| formula | symmetry | case | method | remark | result |
|---|---|---|---|---|---|
| trigonal Hf2Zr2SSe7 | #156 | on the lattice of Hf2Ti2SSe7 | DFT-HSE06 | doubtful | theoretical minimum vertical band gap 1.584 eV |
| orthorhombic Lu3CAs | #63 | on the lattice of Sc3CAs | r²SCAN+SOC | - | density of states N(E) averaged over approximately EF ± 0.2 eV 0.600 states/eV per atom |